Calculated properties

* orthorhombic FeNiB$_{2}$ [#31]: PBEsol ΔE$_{f}$ -0.40 eV/atom
* orthorhombic SnC$_{3}$Si$_{8}$ [#21]: PBEsol ΔE$_{f}$ 0.32 eV/atom
* 3R-niobium diselenide: r2SCAN (remark: doubtful: it includes the strain energy of another functional's geometry) ΔE$_{f}$ -0.97 eV/atom
* trigonal NiAgIn$_{3}$ [#156]: PET-OMat-S (machine-learned potential) ΔE$_{f}$ -0.06 eV/atom
* orthorhombic Ti$_{3}$MoN$_{2}$ [#44]: PBE ΔE$_{f}$ -1.08 eV/atom
* rhombohedral Pb$_{4}$SnSe$_{3}$Te$_{2}$ [#160]: PBE+rVV10L (remark: doubtful: it includes the strain energy of another functional's geometry) ΔE$_{f}$ -0.47 eV/atom
* Ag3SbSe3 [R3c]: AM05 ΔE$_{f}$ -0.04 eV/atom
* Rb2FCl [P4/mbm]: PBEsol (remark: doubtful: it includes the strain energy of another functional's geometry) ΔE$_{f}$ -2.26 eV/atom
* monoclinic vanadyl phosphate [#12]: MS2 (remark: doubtful: it includes the strain energy of another functional's geometry) ΔE$_{f}$ -2.31 eV/atom; vs experiment: VPO5 (phase not stated): formation enthalpy = -1658.5 kJ/mol, or -2.4556 eV/atom (298 K)
* Sn$_{3}$S$_{3}$TeSe$_{2}$, two-dimensional crystal: PBE+D3(BJ) (remark: doubtful: it includes the strain energy of another functional's geometry) ΔE$_{f}$ -0.29 eV/atom
* monoclinic Ge$_{5}$Si$_{7}$ [#8]: PBEsol ΔE$_{f}$ 0.02 eV/atom
* pyrite-type iridium oxide: r2SCAN ΔE$_{f}$ -0.86 eV/atom; vs experiment: IrO2 (P42/mnm): formation enthalpy = -241.5 kJ/mol, or -0.8343 eV/atom (298 K)
* tetragonal tantalum arsenide [#109]: SCAN (remark: doubtful: it includes the strain energy of another functional's geometry) ΔE$_{f}$ -0.55 eV/atom
* Bi3Sb3SeS2Te6 [Cm]: revPBE+D3(BJ) (remark: doubtful: it includes the strain energy of another functional's geometry) ΔE$_{f}$ -0.27 eV/atom
* rhombohedral Cu$_{2}$Al$_{3}$ [#166]: PBE ΔE$_{f}$ -0.11 eV/atom
* LiC12 [P6/mmm]: LDA ΔE$_{f}$ -0.03 eV/atom
* rhombohedral ordered InGaSb$_{0.5}$As$_{0.5}$Bi [#160]: r2SCAN ΔE$_{f}$ -0.10 eV/atom
* A-type Lu2O3 [P-3m1]: revPBE+D3 (remark: doubtful: it includes the strain energy of another functional's geometry) ΔE$_{f}$ -3.47 eV/atom; vs experiment: Lu2O3 (C-type (bcc), Ia-3): formation enthalpy = -1879 kJ/mol (298.15 K)
* trigonal titanium dioxide [#152]: PBE ΔE$_{f}$ -3.01 eV/atom; vs experiment: TiO2 (tetragonal (γ)): formation enthalpy = -944 kJ/mol (298 K)
* CdSnAs2 [R-3m]: LDA ΔE$_{f}$ -0.02 eV/atom; vs experiment: CdSnAs2 (I-42d): formation enthalpy = -60.7 kJ/mol
* rhombohedral ordered GaP$_{0.4}$As$_{0.4}$Sb$_{0.2}$ [#160]: LDA (remark: doubtful: it includes the strain energy of another functional's geometry) ΔE$_{f}$ -0.26 eV/atom
* tetragonal rubidium tetrafluoroaluminate [#127]: MS2 (remark: doubtful: it includes the strain energy of another functional's geometry) ΔE$_{f}$ -3.28 eV/atom
* orthorhombic ordered W$_{0.5}$Mo$_{0.5}$Se$_{2}$ [#51]: PBE+D3(BJ) ΔE$_{f}$ -0.62 eV/atom
* Bi2InSbTe6 [Pm], sheet, 1 layer: r2SCAN+rVV10 (remark: doubtful: it includes the strain energy of another functional's geometry) ΔE$_{f}$ -0.19 eV/atom
* Cu7AuAg4Sn4 [P-43m]: r2SCAN ΔE$_{f}$ 0.09 eV/atom
* orthorhombic Ca$_{2}$Cd$_{2}$SbAsI$_{2}$ [#42]: WC ΔE$_{f}$ -0.68 eV/atom
* triclinic CsCrAsPTe$_{7}$ [#1]: PBE (remark: doubtful: the run may have ended in a false, metastable or unconverged electronic or spin state) ΔE$_{f}$ -0.06 eV/atom
* PbSiS3 [R3c]: PET-MAD-S 1.6 (machine-learned potential) ΔE$_{f}$ -0.60 eV/atom
* ScNbPS2 [R3m], sheet, 1 layer: PET-OMat-S (machine-learned potential) (remark: doubtful: it includes the strain energy of another functional's geometry) ΔE$_{f}$ -1.17 eV/atom
* orthorhombic K$_{4}$HfCS$_{6}$ [#44]: r2SCAN ΔE$_{f}$ -1.14 eV/atom
* tetragonal silver indium selenide: PBE ΔE$_{f}$ -0.42 eV/atom; vs experiment: formation enthalpy = -241.8 kJ/mol
* monoclinic ordered Ta$_{0.5}$Nb$_{0.5}$VP$_{2}$ [#8]: PBEsol ΔE$_{f}$ -0.96 eV/atom